Relaxed structures from a DFT study of interstitial Si at the C core of the Lomer edge dislocation in SiC (F-43m)

They can include metastable forms and reference structures, such as a clean host or a free molecule. Learned potentials proposed many of the starting structures, and made any amorphous part.

The defect in the dipole's cell (C280Si281, charge +2, net moment 1.9 μB), relaxed in r2SCAN:
561
Lattice="15.3561 -15.482 -1.5404 15.3562 15.482 1.5401 0 0 12.3218" pbc="T T T"
Si 15.339 -13.816 0.002
C 13.936 -12.651 0.001
C 16.988 -12.721 0.001
Si 15.758 -9.395 0.003
Si 18.837 -9.433 0.001
Si 12.745 -9.327 0.003
Si 9.727 -9.232 -0.004
C 14.28 -8.271 0.002
C 17.318 -8.301 0.002
C 20.436 -8.337 0.001
C 8.188 -8.218 -0.002
C 11.267 -8.228 -0.002
Si 6.651 -5.177 0.001
Si 9.723 -5.178 0.001
Si 12.726 -5.087 0.001
Si 15.717 -4.997 0.002
Si 18.802 -4.95 0.003
Si 21.956 -4.856 -0.007
Si 25.132 -4.856 -0.007
C 8.188 -4.189 0.001
C 5.184 -4.071 0.001
C 11.191 -4.071 0.001
C 14.149 -3.914 0.001
C 17.193 -3.863 0.002
C 20.313 -3.786 0.002
C 26.774 -3.786 0.003
C 23.544 -3.644 -0.016
Si 7.038 -1.049 0.001
Si 9.335 -1.049 0.001
Si 4.197 -0.679 0.001
Si 12.176 -0.678 0.001
Si 1.157 -0.582 0.002
Si 15.216 -0.582 0
Si 18.311 -0.512 0
Si 28.777 -0.512 0.002
Si 21.49 -0.352 0.008
Si 25.598 -0.352 0.009
C 15.087 -14.904 1.541
Si 14.09 -11.564 1.541
Si 17.14 -11.627 1.541
C 18.772 -10.553 1.541
C 15.676 -10.489 1.541
C 12.683 -10.385 1.54
Si 8.187 -7.205 1.541
Si 11.268 -7.206 1.541
Si 14.287 -7.203 1.541
Si 17.324 -7.191 1.541
Si 20.436 -7.187 1.539
Si 23.544 -7.184 1.539
C 6.644 -6.194 1.541
C 9.731 -6.194 1.541
C 12.771 -6.133 1.541
C 15.782 -6.086 1.542
C 18.861 -6.068 1.542
C 21.989 -6.008 1.537
Si 8.187 -3.184 1.541
Si 5.255 -3.027 1.541
Si 11.119 -3.027 1.541
Si 14.026 -2.827 1.54
Si 17.076 -2.759 1.54
Si 20.234 -2.66 1.54
Si 26.853 -2.66 1.541
Si 23.544 -2.509 1.536
C 6.772 -2.056 1.541
C 9.602 -2.056 1.541
C 3.941 -1.761 1.541
C 12.433 -1.76 1.54
C 15.445 -1.669 1.539
C 18.536 -1.607 1.538
C 28.551 -1.607 1.539
C 21.749 -1.471 1.536
C 25.339 -1.471 1.537
Si 6.25 1.44 1.541
Si 10.123 1.441 1.541
Si 3.069 1.602 1.542
Si 13.304 1.603 1.541
Si 16.391 1.666 1.541
Si 19.413 1.76 1.543
Si 27.674 1.761 1.544
Si 22.251 2.072 1.539
Si 24.838 2.072 1.54
C 8.188 2.417 1.541
C 4.795 2.661 1.541
C 11.579 2.661 1.541
C 14.743 2.76 1.54
C 17.796 2.83 1.541
C 20.694 3.034 1.539
C 26.394 3.034 1.54
C 23.544 3.302 1.534
Si 6.626 5.962 1.541
Si 9.749 5.962 1.541
Si 12.894 6.049 1.542
Si 15.973 6.087 1.543
Si 18.986 6.155 1.543
Si 22.004 6.25 1.536
C 8.187 7.133 1.54
C 11.295 7.144 1.541
C 14.413 7.181 1.543
C 17.451 7.211 1.543
C 20.464 7.254 1.538
Si 19.004 10.395 1.542
Si 12.93 10.532 1.544
Si 16.014 10.485 1.543
C 14.538 11.618 1.544
C 17.581 11.568 1.542
Si 15.339 -13.817 3.08
C 13.936 -12.652 3.08
C 16.988 -12.722 3.081
Si 15.759 -9.395 3.078
Si 18.838 -9.432 3.079
Si 12.746 -9.327 3.078
Si 9.727 -9.232 3.085
C 14.28 -8.271 3.079
C 17.319 -8.301 3.079
C 20.438 -8.335 3.08
C 8.188 -8.218 3.083
C 11.267 -8.228 3.083
Si 6.651 -5.176 3.08
Si 9.723 -5.176 3.08
Si 12.729 -5.085 3.08
Si 15.723 -4.993 3.08
Si 18.811 -4.943 3.08
Si 21.963 -4.856 3.08
Si 25.125 -4.857 3.081
C 8.188 -4.188 3.08
C 5.182 -4.07 3.081
C 11.193 -4.07 3.08
C 14.154 -3.912 3.08
C 17.202 -3.858 3.08
C 20.326 -3.78 3.08
C 26.761 -3.78 3.081
C 23.544 -3.664 3.08
Si 7.038 -1.047 3.08
Si 9.336 -1.047 3.08
Si 4.191 -0.679 3.081
Si 12.182 -0.678 3.08
Si 1.145 -0.583 3.081
Si 15.228 -0.582 3.08
Si 18.332 -0.514 3.08
Si 28.755 -0.514 3.081
Si 21.531 -0.363 3.08
Si 25.557 -0.363 3.081
C 5.91 0.379 3.081
C 10.464 0.379 3.08
C 2.816 0.517 3.081
C 13.559 0.518 3.08
C 16.644 0.578 3.08
C 19.741 0.673 3.08
C 27.346 0.673 3.081
C 22.724 1.057 3.08
C 24.363 1.057 3.081
Si 8.187 3.591 3.081
Si 4.92 3.77 3.081
Si 11.455 3.77 3.081
Si 14.59 3.855 3.081
Si 17.641 3.918 3.08
Si 20.602 4.087 3.08
Si 26.486 4.087 3.081
Si 23.544 4.267 3.08
C 6.602 4.798 3.081
C 9.773 4.798 3.081
C 12.959 4.929 3.081
C 16.055 4.992 3.081
C 19.048 5.097 3.08
C 22.014 5.248 3.08
C 25.074 5.248 3.081
Si 11.296 8.295 3.08
Si 14.407 8.291 3.082
Si 17.444 8.279 3.082
Si 20.462 8.276 3.081
C 18.959 9.348 3.082
C 12.87 9.413 3.083
C 15.949 9.396 3.083
C 9.742 9.474 3.078
Si 14.655 12.723 3.082
Si 17.704 12.655 3.082
C 16.285 13.812 3.081
C 15.101 -14.9 4.623
Si 14.105 -11.556 4.615
Si 17.149 -11.624 4.618
C 18.777 -10.551 4.619
C 15.685 -10.485 4.618
C 12.695 -10.379 4.617
Si 8.187 -7.201 4.621
Si 11.271 -7.203 4.621
Si 14.287 -7.204 4.619
Si 17.324 -7.191 4.618
Si 20.436 -7.188 4.621
Si 23.544 -7.184 4.622
C 6.643 -6.192 4.621
C 9.733 -6.193 4.621
C 12.774 -6.132 4.619
C 15.782 -6.086 4.618
C 18.861 -6.069 4.618
C 21.989 -6.008 4.623
Si 8.187 -3.184 4.62
Si 5.254 -3.027 4.62
Si 11.119 -3.027 4.62
Si 14.026 -2.827 4.62
Si 17.076 -2.759 4.619
Si 20.234 -2.66 4.62
Si 26.853 -2.66 4.621
Si 23.544 -2.51 4.625
C 6.772 -2.056 4.62
C 9.602 -2.056 4.62
C 3.941 -1.761 4.621
C 12.434 -1.76 4.62
C 15.446 -1.669 4.62
C 18.536 -1.607 4.622
C 28.551 -1.608 4.623
C 21.749 -1.471 4.624
C 25.339 -1.471 4.625
Si 6.25 1.44 4.62
Si 10.123 1.441 4.62
Si 3.07 1.602 4.62
Si 13.304 1.603 4.62
Si 16.391 1.666 4.619
Si 19.413 1.76 4.616
Si 27.674 1.761 4.618
Si 22.251 2.072 4.62
Si 24.838 2.072 4.621
C 8.188 2.417 4.62
C 4.795 2.661 4.621
C 11.579 2.661 4.62
C 14.743 2.76 4.62
C 17.796 2.83 4.62
C 20.694 3.034 4.621
C 26.394 3.034 4.622
C 23.544 3.302 4.627
Si 6.627 5.963 4.62
Si 9.748 5.964 4.62
Si 12.893 6.05 4.62
Si 15.972 6.087 4.619
Si 18.985 6.155 4.618
Si 22.004 6.25 4.625
C 8.187 7.135 4.62
C 11.293 7.147 4.62
C 14.412 7.181 4.62
C 17.451 7.21 4.619
C 20.464 7.254 4.623
Si 19.002 10.398 4.621
Si 12.921 10.539 4.621
Si 16.008 10.489 4.621
C 14.529 11.623 4.621
C 17.577 11.569 4.621
Si 15.375 -13.809 6.158
C 17.008 -12.716 6.159
C 13.974 -12.637 6.156
Si 15.761 -9.395 6.159
Si 18.839 -9.433 6.16
Si 12.748 -9.327 6.159
Si 9.731 -9.227 6.164
C 14.282 -8.271 6.159
C 17.32 -8.3 6.159
C 20.437 -8.337 6.16
C 8.188 -8.216 6.162
C 11.271 -8.225 6.161
Si 6.651 -5.176 6.16
Si 9.723 -5.176 6.16
Si 12.727 -5.086 6.159
Si 15.717 -4.997 6.158
Si 18.802 -4.951 6.157
Si 21.956 -4.856 6.168
Si 25.132 -4.856 6.168
C 8.188 -4.188 6.16
C 5.183 -4.071 6.16
C 11.192 -4.07 6.16
C 14.15 -3.913 6.159
C 17.193 -3.864 6.157
C 20.313 -3.786 6.158
C 26.774 -3.786 6.159
C 23.544 -3.644 6.178
Si 7.038 -1.049 6.16
Si 9.336 -1.049 6.16
Si 4.197 -0.679 6.16
Si 12.176 -0.679 6.16
Si 1.157 -0.583 6.161
Si 15.216 -0.582 6.159
Si 18.311 -0.512 6.159
Si 28.777 -0.512 6.161
Si 21.49 -0.352 6.152
Si 25.598 -0.352 6.153
C 5.915 0.38 6.161
C 10.459 0.38 6.161
C 2.824 0.519 6.162
C 13.55 0.52 6.161
C 16.63 0.582 6.162
C 19.718 0.683 6.162
C 27.37 0.683 6.163
C 22.718 1.048 6.173
C 24.369 1.048 6.174
Si 8.187 3.592 6.159
Si 4.924 3.771 6.16
Si 11.451 3.771 6.159
Si 14.582 3.858 6.158
Si 17.626 3.926 6.154
Si 20.585 4.094 6.155
Si 26.503 4.094 6.156
Si 23.544 4.249 6.178
C 6.603 4.799 6.16
C 9.772 4.799 6.16
C 12.954 4.931 6.159
C 16.046 4.997 6.158
C 19.037 5.103 6.156
C 22.014 5.238 6.17
C 25.073 5.238 6.171
Si 11.295 8.294 6.162
Si 14.407 8.29 6.159
Si 17.444 8.278 6.159
Si 20.46 8.279 6.16
C 12.87 9.413 6.159
C 15.949 9.395 6.159
C 18.957 9.35 6.16
C 9.742 9.474 6.164
Si 14.655 12.723 6.161
Si 17.704 12.655 6.161
C 16.285 13.812 6.162
C 15.184 -14.893 7.702
Si 14.11 -11.554 7.702
Si 17.153 -11.623 7.701
C 18.779 -10.551 7.701
C 15.689 -10.484 7.701
C 12.697 -10.38 7.701
Si 8.187 -7.2 7.701
Si 11.271 -7.203 7.701
Si 14.286 -7.205 7.7
Si 17.322 -7.193 7.7
Si 20.432 -7.192 7.701
Si 23.544 -7.189 7.702
C 6.642 -6.192 7.701
C 9.733 -6.192 7.701
C 12.773 -6.131 7.7
C 15.78 -6.087 7.7
C 18.858 -6.071 7.699
C 21.985 -6.014 7.702
Si 8.187 -3.186 7.7
Si 5.258 -3.03 7.7
Si 11.116 -3.03 7.7
Si 14.013 -2.831 7.699
Si 17.047 -2.77 7.696
Si 20.181 -2.682 7.696
Si 26.907 -2.682 7.697
Si 23.544 -2.503 7.744
C 6.774 -2.057 7.7
C 9.601 -2.057 7.7
C 3.95 -1.761 7.702
C 12.424 -1.76 7.701
C 15.424 -1.669 7.701
C 18.488 -1.607 7.703
C 28.599 -1.608 7.704
C 21.619 -1.432 7.713
C 25.468 -1.432 7.714
Si 6.259 1.442 7.7
Si 10.114 1.443 7.7
Si 3.088 1.605 7.7
Si 13.285 1.606 7.699
Si 16.355 1.674 7.696
Si 19.348 1.782 7.687
Si 27.739 1.782 7.689
Si 22.19 2.079 7.681
Si 24.898 2.079 7.683
C 8.188 2.418 7.7
C 4.805 2.662 7.701
C 11.57 2.662 7.7
C 14.723 2.766 7.699
C 17.758 2.845 7.695
C 20.651 3.048 7.691
C 26.436 3.048 7.692
C 23.544 3.252 7.735
Si 6.627 5.962 7.701
Si 9.748 5.962 7.701
Si 12.892 6.049 7.7
Si 15.97 6.087 7.699
Si 18.983 6.156 7.699
Si 22 6.255 7.703
C 8.187 7.133 7.701
C 11.294 7.145 7.701
C 14.411 7.181 7.7
C 17.449 7.211 7.7
C 20.46 7.257 7.701
Si 19.003 10.396 7.7
Si 12.93 10.531 7.699
Si 16.014 10.485 7.699
C 14.538 11.618 7.699
C 17.581 11.568 7.7
Si 15.375 -13.808 9.246
C 17.008 -12.716 9.243
C 13.974 -12.637 9.247
Si 15.761 -9.395 9.243
Si 18.838 -9.434 9.242
Si 12.748 -9.327 9.243
Si 9.731 -9.227 9.239
C 14.282 -8.271 9.242
C 17.319 -8.301 9.242
C 20.436 -8.338 9.242
C 8.188 -8.216 9.24
C 11.271 -8.225 9.241
Si 6.651 -5.176 9.241
Si 9.723 -5.177 9.241
Si 12.725 -5.087 9.241
Si 15.713 -4.999 9.241
Si 18.796 -4.954 9.241
Si 21.948 -4.869 9.241
Si 25.14 -4.869 9.242
C 8.188 -4.188 9.241
C 5.184 -4.071 9.242
C 11.191 -4.07 9.241
C 14.147 -3.913 9.241
C 17.188 -3.864 9.241
C 20.306 -3.789 9.241
C 26.781 -3.789 9.242
C 23.544 -3.675 9.241
Si 7.04 -1.054 9.241
Si 9.334 -1.054 9.241
Si 4.216 -0.681 9.242
Si 12.156 -0.68 9.241
Si 1.212 -0.584 9.242
Si 15.162 -0.584 9.241
Si 18.159 -0.521 9.241
Si 28.928 -0.521 9.242
Si 21.065 -0.36 9.241
Si 26.024 -0.36 9.242
Si 23.544 -0.062 9.239
C 5.928 0.382 9.242
C 10.446 0.382 9.241
C 2.854 0.522 9.242
C 13.521 0.523 9.241
C 16.547 0.589 9.241
C 19.48 0.701 9.241
C 27.608 0.701 9.242
C 22.176 1.052 9.24
C 24.912 1.052 9.242
Si 8.187 3.592 9.242
Si 4.926 3.771 9.242
Si 11.449 3.771 9.241
Si 14.578 3.859 9.241
Si 17.621 3.928 9.241
Si 20.584 4.094 9.241
Si 26.504 4.094 9.242
Si 23.544 4.262 9.241
C 6.604 4.799 9.242
C 9.771 4.799 9.242
C 12.952 4.931 9.241
C 16.042 4.998 9.241
C 19.035 5.102 9.241
C 22.011 5.242 9.241
C 25.077 5.242 9.241
Si 11.299 8.29 9.241
Si 14.409 8.289 9.241
Si 17.444 8.277 9.241
Si 20.459 8.28 9.241
C 12.873 9.411 9.241
C 15.951 9.394 9.241
C 18.958 9.35 9.241
C 9.746 9.468 9.243
Si 14.684 12.712 9.238
Si 17.717 12.65 9.24
C 16.307 13.812 9.243
Si 23.544 -2.503 10.739
C 23.544 3.252 10.747
C 15.101 -14.9 10.781
Si 14.104 -11.556 10.789
Si 17.148 -11.624 10.785
C 18.776 -10.551 10.783
C 15.685 -10.484 10.785
C 12.695 -10.378 10.786
Si 8.187 -7.202 10.781
Si 11.27 -7.204 10.782
Si 14.286 -7.205 10.783
Si 17.322 -7.193 10.783
Si 20.432 -7.192 10.782
Si 23.544 -7.189 10.781
C 6.643 -6.192 10.782
C 9.732 -6.192 10.782
C 12.772 -6.132 10.782
C 15.78 -6.087 10.783
C 18.857 -6.071 10.783
C 21.985 -6.014 10.781
Si 8.187 -3.186 10.783
Si 5.258 -3.03 10.783
Si 11.115 -3.03 10.783
Si 14.012 -2.831 10.783
Si 17.047 -2.77 10.785
Si 20.18 -2.682 10.786
Si 26.908 -2.682 10.787
C 6.774 -2.057 10.783
C 9.6 -2.057 10.783
C 3.95 -1.761 10.782
C 12.424 -1.76 10.781
C 15.423 -1.669 10.781
C 18.488 -1.607 10.779
C 28.599 -1.608 10.78
C 21.619 -1.432 10.769
C 25.468 -1.432 10.77
Si 6.259 1.442 10.783
Si 10.114 1.443 10.783
Si 3.088 1.605 10.784
Si 13.286 1.606 10.783
Si 16.356 1.674 10.785
Si 19.349 1.782 10.794
Si 27.739 1.782 10.795
Si 22.191 2.079 10.8
Si 24.898 2.079 10.801
C 8.188 2.417 10.783
C 4.804 2.662 10.783
C 11.57 2.662 10.782
C 14.723 2.766 10.783
C 17.758 2.845 10.787
C 20.651 3.048 10.79
C 26.436 3.048 10.791
Si 6.626 5.961 10.782
Si 9.749 5.961 10.782
Si 12.893 6.048 10.783
Si 15.97 6.087 10.783
Si 18.983 6.156 10.783
Si 22 6.255 10.779
C 8.187 7.132 10.782
C 11.295 7.144 10.782
C 14.412 7.181 10.783
C 17.449 7.211 10.782
C 20.461 7.257 10.781
Si 19.005 10.395 10.782
Si 12.936 10.528 10.782
Si 16.017 10.483 10.782
C 14.543 11.618 10.782
C 17.584 11.568 10.782
C 5.915 0.38 12.322
C 10.459 0.38 12.322
C 2.823 0.519 12.322
C 13.551 0.52 12.321
C 16.63 0.582 12.32
C 19.718 0.683 12.32
C 27.37 0.683 12.321
C 22.719 1.048 12.308
C 24.369 1.048 12.309
Si 8.187 3.592 12.324
Si 4.923 3.771 12.324
Si 11.451 3.771 12.323
Si 14.582 3.858 12.325
Si 17.626 3.926 12.328
Si 20.585 4.094 12.327
Si 26.503 4.095 12.328
Si 23.544 4.249 12.304
C 6.603 4.798 12.323
C 9.772 4.798 12.323
C 12.955 4.93 12.323
C 16.046 4.997 12.325
C 19.037 5.104 12.326
C 22.014 5.238 12.312
C 25.073 5.238 12.312
Si 11.299 8.29 12.323
Si 14.409 8.289 12.324
Si 17.445 8.277 12.324
Si 20.46 8.279 12.322
C 18.959 9.35 12.323
C 12.874 9.411 12.324
C 15.951 9.394 12.324
C 9.746 9.468 12.321
Si 14.684 12.712 12.327
Si 17.717 12.65 12.324
C 16.307 13.812 12.322
